Calculated properties

rev-vdW-DF2 gives the band of the Si-O stretch of O bonded to Hf and Si (one mode per cell) at the reacting site after the step O-H* + HfCp(NMe2)3 → O-Hf(NMe2)3* + CpH on SiO2(101) (α-cristobalite, 4.9 single silanols/nm²) (simulation cell of 1.6 nm²) (remark: not checked against measurements; the product may have lower forms) an IR intensity per cell with the field normal to the surface of 270 km/mol.